Simulation summary

Crystal	Space group	System	Theory	Remark	Result	measured
Ag2SrBaSbAs	C2/m	-	PET-MAD-S 1.6+D3(BJ) (machine-learned potential)	-	E_f -0.92 eV per atom	-
Pb2Rb2S3	C2/m	-	PBEsol	-	CBM effective mass 0.79 m0	-
CuSr	R-3m	-3% axial strain along [0001] at fixed cross-section	PBEsol	-	DOS near EF (about ±0.2 eV) 0.564 states/eV per atom; average electron speed at the Fermi level 4.659 10⁵ m/s; elastic strain energy 3.169 meV per atom; σ_uniaxial (tensile > 0) -1.128 GPa	-
Mg2Cd2SeTe3	P3m1	-	PET-OMat-S (machine-learned potential)	-	lowest zone-center optical phonon frequency (negative if imaginary) 24.45 1/cm	-
Sr2EuAl	P4mm	-	r2SCAN	-	E_f -0.11 eV per atom	-
AlGa3As2Sb2	P3m1	(11-20) in-plane biaxial strain of -1%	PBEsol	-	a-axis lattice constant 4.134 Å; lattice constant c 13.54 Å; crystal density 5.172 g/cm³; mean nearest-neighbor separation 2.506 Å; shortest Sb nearest-neighbour distance 2.579 Å; longest Sb bond length in the first coordination shell 2.638 Å	-
TaLa3O7	Cmcm	in the Y3TaO7 lattice	r2SCAN	-	lowest zone-center optical phonon frequency (negative if imaginary) 59.23 1/cm; mean high-frequency relative permittivity 4.584; direction-averaged n(0) 2.141	-
rutile vanadium dioxide	-	(110) in-plane biaxial strain of +1.5%	SevenNet-0 (machine-learned potential)	without LO-TO splitting	maximum zone-center phonon frequency (no LO-TO splitting) 570 1/cm	unstrained VO2 (low-temperature phase, P21/c): highest zone-centre phonon = 710 cm⁻¹ (infrared-active, E perpendicular to a_m, infrared spectroscopy)